crystal  space group  functional  shear modulus [GPa]  Young's modulus [GPa]
Hf₅TaC₄  C2/m, #12  r²SCAN  73  195
NiTeO₃  Pnma, #62  r2SCAN+U  66  166
MgNiSiO₄  Imma, #74  r2SCAN+U  120  301
SrNdNi₂Ge₄  Amm2, #38  r²SCAN  52  130
Gd5Te7  C2/m  r²SCAN  25  63
Ce2Ni3Ru3B4  P6/mmm  r²SCAN  104  266
YCu₂Te₃  C2/m, #12  GGA-PBEsol  13  34
LiNi3O4  C2/m  r2SCAN+U+rVV10  99  251
Sc₁₁Mg₉Ni₄  Cmmm, #65  r²SCAN  25  66
AgMg₂AlS₄  Pmn2₁, #31  r2SCAN+rVV10  20  55
V₄W₃Al  R3m, #160  r²SCAN  89  233
Ba₂WO₅  Pnma, #62  r2SCAN+rVV10  52  132
Nb3VSe6  P6322  r²SCAN  62  149
TaMnCo₄  F4̄3m, #216  r²SCAN  82  217
La₂Pd₃In₄  Pnma, #62  r²SCAN  28  77
Bi₂(SeO₃)₂(SeO₄)  C2/c, #15  r2SCAN+rVV10  24  62